DFT results

Compound, Symmetry, Case, Theory, Result
thortveitite-type In₂Si₂O₇, -, "Br dopant on an O site (site 3 of 3), substituted fraction x = 1/28", r2SCAN, lattice constant a 6.744 Å; lattice constant b 8.816 Å; lattice constant c 4.753 Å; mean distance from the doped site to its nearest neighbour 2.253 Å; change in volume per atom 4.463 %
CaPd₄Ga₆, P6̄m2, -, r2SCAN, lattice constant a 7.339 Å; lattice constant c 4.008 Å